Simulation summary

- formation of [Cu(NH3)2(OH)(H2O)2]⁺(aq) from [Cu(NH3)2(H2O)4]²⁺(aq) with release of H⁺ and H2O into solution: r²SCAN-D4/SMD//B3LYP-D4 with 12 explicit outer waters (remark: the same calculation in ωB97M-V/SMD missed its lab check; the method's mean absolute error on like measurements is 2.6 log units) pK_a at 25 °C 4.6
- the aqueous equilibrium C8H5O4⁻ ⇌ C8H4O4²⁻ + H⁺, ligand, in any protonation state: phthalate: PBE0-D3(BJ)/SMD//B3LYP-D4 with 12 explicit outer waters (remark: the method's mean absolute error on like measurements is 1.6 log units) pK_a at 25 °C 2.8
- acid dissociation [In(C2H6O7P2)(H2O)4]⁺ ⇌ [In(C2H6O7P2)(OH)(H2O)3] + H⁺ in water, ligand, in any protonation state: 1-hydroxyethane-1,1-diphosphonate: PBE0-D3(BJ)/SMD//B3LYP-D4 with no outer waters and a literature proton hydration energy (remark: the same calculation in ωB97M-V/SMD missed its lab check; the method's mean absolute error on like measurements is 4.1 log units) pK_a at 25 °C 3.5
- dissociation equilibrium [BiF(H2O)7]²⁺ ⇄ H⁺ + [BiF(OH)(H2O)3]⁺ + 3 H2O in aqueous medium: DLPNO-CCSD(T)/CBS//B3LYP-D4 plus ωB97M-V/SMD solvation with no outer waters and a literature proton hydration energy (remark: the same calculation in ωB97M-V/SMD missed its lab check; the method's mean absolute error on like measurements is 4.4 log units) pK_a at 25 °C -3.3
- dissociation of aqueous [Pd(C2H3N3)(H2O)3]²⁺ into [Pd(C2H3N3)(OH)(H2O)2]⁺ and H⁺, ligand, in any protonation state: 1,2,4-triazole: ωB97M-V/SMD//B3LYP-D4 with 12 explicit outer waters (remark: this method missed its lab check; the method's mean absolute error on like measurements is 1.6 log units) pK_a at 25 °C 4.8, standard reaction Gibbs energy at 25 °C 27.5 kJ mol⁻¹
- acid dissociation [Sc(OH)3(H2O)3] ⇌ [Sc(OH)4(H2O)2]⁻ + H⁺ in water: DLPNO-CCSD(T)/CBS//B3LYP-D4 plus ωB97M-V/SMD solvation with no outer waters and a literature proton hydration energy (remark: the same calculation in ωB97M-V/SMD missed its lab check; the method's mean absolute error on like measurements is 4.4 log units) pK_a at 25 °C 15.1
- C6H5O2⁻ = C6H4O2²⁻ + H⁺ in water, ligand, in any protonation state: catecholate: ωB97M-V/SMD//B3LYP-D4 with 12 explicit outer waters plus a DLPNO-CCSD(T) correction found without them (remark: the method's mean absolute error on like measurements is 1.0 log units) pK_a at 25 °C 12.9
- acid dissociation [Si(H3SiO4)2(OH)2] ⇌ [Si(H2SiO4)(H3SiO4)(OH)2]⁻ + H⁺ in water, ligand, in any protonation state: silicate: ωB97M-V/SMD//B3LYP-D4 with no outer waters and a literature proton hydration energy (remark: this method missed its lab check; the method's mean absolute error on like measurements is 4.1 log units) pK_a at 25 °C 6.3, standard reaction Gibbs energy at 25 °C 36.0 kJ mol⁻¹
- deprotonation of aqueous [Ru(NH3)2(H2O)4]³⁺ to give [Ru(NH3)2(OH)(H2O)3]²⁺ and H⁺: ωB97M-V/SMD//B3LYP-D4 with 12 explicit outer waters (remark: this method missed its lab check; the method's mean absolute error on like measurements is 1.6 log units) pK_a at 25 °C 2.1, standard reaction Gibbs energy at 25 °C 12.0 kJ mol⁻¹
- aqueous-phase deprotonation step [Ta(C4H4O6)(OH)3(H2O)] → [Ta(C4H3O6)(OH)3]⁻ + H2O + H⁺, ligand, in any protonation state: L-tartrate: ωB97M-V/SMD//B3LYP-D4 with no outer waters and a literature proton hydration energy (remark: this method missed its lab check; the method's mean absolute error on like measurements is 4.1 log units) pK_a at 25 °C -1.7, standard reaction Gibbs energy at 25 °C -9.6 kJ mol⁻¹
- acid dissociation [TaF3(OH)2(H2O)] ⇌ [TaOF3(OH)(H2O)]⁻ + H⁺ in water: PBE0-D3(BJ)/SMD//B3LYP-D4 with 12 explicit outer waters (remark: the same calculation in ωB97M-V/SMD missed its lab check; the method's mean absolute error on like measurements is 2.2 log units) pK_a at 25 °C 1.1
- acid dissociation [Cr(OH)(H2O)4]⁺ ⇌ [Cr(OH)2(H2O)3] + H⁺ in water: r²SCAN-D4/SMD//B3LYP-D4 with no outer waters and a literature proton hydration energy (remark: the same calculation in ωB97M-V/SMD missed its lab check; the method's mean absolute error on like measurements is 4.0 log units) pK_a at 25 °C 10.5
- formation of [Sn(NH3)(OH)(H2O)3]⁺(aq) from [Sn(NH3)(H2O)5]²⁺(aq) with release of H⁺ and H2O into solution: LC-ωPBE-D3(BJ)/SMD//B3LYP-D4 with no outer waters and a literature proton hydration energy (remark: the same calculation in ωB97M-V/SMD missed its lab check; the method's mean absolute error on like measurements is 4.1 log units) pK_a at 25 °C 1.0
- dissociation of aqueous [V(OH)(H2O)5]²⁺ into [V(OH)2(H2O)4]⁺ and H⁺: ωB97M-V/SMD//B3LYP-D4 with 12 explicit outer waters (remark: this method missed its lab check; the method's mean absolute error on like measurements is 1.6 log units) pK_a at 25 °C 3.7, standard reaction Gibbs energy at 25 °C 21.2 kJ mol⁻¹
- C6H5N3(aq) ⇌ H⁺(aq) + C6H4N3⁻(aq), ligand, in any protonation state: benzotriazole: LC-ωPBE-D3(BJ)/SMD//B3LYP-D4 with no outer waters and a literature proton hydration energy (remark: the same calculation in ωB97M-V/SMD missed its lab check; the method's mean absolute error on like measurements is 3.8 log units) pK_a at 25 °C 14.7
- acid dissociation [CrF2(H2O)4]⁺ ⇌ [CrF2(OH)(H2O)3] + H⁺ in water: PBE0-D3(BJ)/SMD//B3LYP-D4 with no outer waters and a literature proton hydration energy (remark: the same calculation in ωB97M-V/SMD missed its lab check; the method's mean absolute error on like measurements is 4.1 log units) pK_a at 25 °C 5.8
- [TeOF2(OH)3]⁻ = [TeO2F2(OH)2]²⁻ + H⁺ (aqueous): ωB97M-V/SMD//B3LYP-D4 with 12 explicit outer waters plus a DLPNO-CCSD(T) correction found without them (remark: the same calculation in ωB97M-V/SMD missed its lab check; the method's mean absolute error on like measurements is 1.9 log units) pK_a at 25 °C 5.5
- [Ge(C6H5O7)(OH)2(H2O)]⁻ = [Ge(C6H4O7)(OH)2(H2O)]²⁻ + H⁺ (aqueous), ligand, in any protonation state: citrate: r²SCAN-D4/SMD//B3LYP-D4 with 12 explicit outer waters (remark: the same calculation in ωB97M-V/SMD missed its lab check; the method's mean absolute error on like measurements is 2.6 log units) pK_a at 25 °C 6.2
- the aqueous equilibrium [Cu(C2H4NO2)(H2O)] ⇌ [Cu(C2H4NO2)(OH)]⁻ + H⁺, ligand, in any protonation state: glycinate: r²SCAN-D4/SMD//B3LYP-D4 with no outer waters and a literature proton hydration energy (remark: the same calculation in ωB97M-V/SMD missed its lab check; the method's mean absolute error on like measurements is 4.0 log units) pK_a at 25 °C 9.7
- aqueous-phase deprotonation step [MoO2(C2H3O2)(OH)(H2O)2] → [MoO3(C2H3O2)(H2O)]⁻ + H2O + H⁺, ligand, in any protonation state: acetate: ωB97M-V/SMD//B3LYP-D4 with 12 explicit outer waters (remark: this method missed its lab check; the method's mean absolute error on like measurements is 1.6 log units) pK_a at 25 °C 3.4, standard reaction Gibbs energy at 25 °C 19.4 kJ mol⁻¹
- dissociation of aqueous [Al(C5H7O2)(H2O)4]²⁺ into [Al(C5H7O2)(OH)(H2O)3]⁺ and H⁺, ligand, in any protonation state: acetylacetonate: ωB97M-V/SMD//B3LYP-D4 with no outer waters and a literature proton hydration energy (remark: this method missed its lab check; the method's mean absolute error on like measurements is 4.1 log units) pK_a at 25 °C -0.1, standard reaction Gibbs energy at 25 °C -0.6 kJ mol⁻¹
- dissociation of aqueous [Ru(NH3)5(H2O)]²⁺ into [Ru(NH3)5(OH)]⁺ and H⁺: r²SCAN-D4/SMD//B3LYP-D4 with 12 explicit outer waters (remark: the same calculation in ωB97M-V/SMD missed its lab check; the method's mean absolute error on like measurements is 2.6 log units) pK_a at 25 °C 6.8
- deprotonation of aqueous [Ru(H2O)6]³⁺ to give [Ru(OH)(H2O)5]²⁺ and H⁺: PBE0-D3(BJ)/SMD//B3LYP-D4 with no outer waters and a literature proton hydration energy (remark: the same calculation in ωB97M-V/SMD missed its lab check; the method's mean absolute error on like measurements is 4.1 log units) pK_a at 25 °C -5.2
- acid dissociation [Ti(C6H5O7)(OH)(H2O)2] ⇌ [Ti(C6H5O7)(OH)2(H2O)]⁻ + H⁺ in water, ligand, in any protonation state: citrate: r²SCAN-D4/SMD//B3LYP-D4 with no outer waters and a literature proton hydration energy (remark: the same calculation in ωB97M-V/SMD missed its lab check; the method's mean absolute error on like measurements is 4.0 log units) pK_a at 25 °C 0.7